| formula | functional | result |
|---|---|---|
| tetragonal zirconium monosulfide (001) grown on cubic LaNi2(100) | r²SCAN+rVV10 | work of separation per unit area 1.72 J/m^2; shortest film–substrate distance 2.31 angstrom; work function of ZrS minus that of LaNi2 -0.0841 eV |
| wurtz-stannite Cu2HgSiSe4(010) grown on orthorhombic silver copper sulfide (100) | r²SCAN+rVV10 | work of separation per unit area 0.473 J/m^2; shortest film–substrate distance 2.30 angstrom; interface dipole Δ -0.234 eV |
| tetragonal tin(100) grown on cubic YMg(110), coincidence cell 2 | r²SCAN+rVV10 | work of separation per unit area 2.18 J/m^2; shortest film–substrate distance 2.93 angstrom; work function of Sn minus that of YMg 0.258 eV |
| NiAs-type rhodium monotelluride (10-10) grown on hexagonal ruthenium(0001) | r²SCAN+rVV10 | work of separation per unit area 2.49 J/m^2; shortest film–substrate distance 2.53 angstrom; work function of RhTe minus that of Ru -0.348 eV |
| Im-3m Na(110) on P63/mmc Ho(10-11), fit 2 | r²SCAN+rVV10 | work of separation per unit area 1.00 J/m^2; shortest film–substrate distance 3.43 angstrom; work function of Na minus that of Ho -0.380 eV |
| hexagonal lithium peroxide (10-10) grown on orthorhombic copper cadmium germanium sulfide (010) | r²SCAN+rVV10 | work of separation per unit area 0.224 J/m^2; shortest film–substrate distance 2.46 angstrom; interface dipole Δ -0.278 eV |
| WC-type molybdenum phosphide (0001) grown on monoclinic molybdenum dioxide (10-1), coincidence cell 2 | r²SCAN+rVV10 | work of separation per unit area 3.49 J/m^2; shortest film–substrate distance 1.93 angstrom; work function of MoP minus that of MoO2 -0.571 eV |
| tetragonal yttrium phosphate (100) grown on hexagonal molybdenum diselenide (0001) | r²SCAN+rVV10 | work of separation per unit area 0.358 J/m^2; shortest film–substrate distance 3.06 angstrom; interface dipole Δ 0.188 eV |